{"formula": "orthorhombic RuNb3", "sg": "Immm", "case": "(010) facet, 9.0 Å thin film", "xc": "optB88-vdW", "density of states within about 0.2 eV of the Fermi energy [states/eV per atom]": 0.887}
{"formula": "elpasolite CrNaK2F6", "observed": "a = 8.266 Å (elpasolite, X-ray diffraction)", "xc": "DFT (r2SCAN)", "unit-cell parameter a [Å]": 8.234}
{"formula": "tetragonal Sn5AgSr2", "sg": "I4mm", "case": "neutral H in an interstitial position, relative to the pure elements, supercell of 32 atoms", "xc": "MS-PBEl", "remark": "doubtful: it includes the strain energy of another functional's geometry", "E_form [eV]": 0.17}
{"formula": "AlB2-type NbB2", "case": "Fe-for-Nb substitution, 1 in every 8 substituted", "xc": "DFT (r2SCAN)", "substitution energy E_sub [eV]": 2.36}
{"formula": "orthorhombic HgTl2Se2", "sg": "Pbam", "case": "(010) facet, 5.7 Å thin film", "xc": "hybrid DFT (HSE06)", "surface energy γ [J/m^2]": 0.17}
{"formula": "rhombohedral La2MgSiO6", "sg": "R-3", "case": "Ga-for-Mg substitution, 1 in every 7 substituted", "xc": "MS1", "remark": "doubtful: it includes the strain energy of another functional's geometry", "substitution energy E_sub [eV]": 5.37}
{"formula": "orthorhombic VZrHf5Sb2", "sg": "Amm2", "xc": "DFT (LDA)", "calculated bandgap energy [eV]": 0.00}
{"formula": "tetragonal RhIr3La2Ge4", "sg": "P-4m2", "case": "neutral Ge vacancy defect (site 3 of 3), relative to the pure elements, supercell of 30 atoms", "xc": "DFT-PBEsol", "E_form [eV]": 3.71}
{"formula": "orthorhombic Sc3SiSe2", "sg": "Immm", "xc": "WC", "remark": "doubtful: it includes the strain energy of another functional's geometry", "formation enthalpy [eV/atom]": -1.43}
{"formula": "tetragonal AuTa3", "sg": "P4/mmm", "case": "(110) facet, 9.5 Å thin film", "xc": "DFT-PBEsol", "work function φ [eV]": 4.72}
{"formula": "monoclinic MoBiN3", "sg": "C2/c", "xc": "DFT (r2SCAN)", "directionally averaged hole effective mass (harmonic mean) [m_0]": 0.515, "median optical transition energy E_med [eV]": 3.892}
{"formula": "Ir6CoGa5", "sg": "Immm", "case": "(001) surface, 6.4 Å film", "xc": "DFT-PBEsol", "average nearest-neighbor distance [Å]": 2.538, "z_max − z_min of the slab's atomic positions [Å]": 4.724, "minimum atomic pair distance r_min [Å]": 2.474}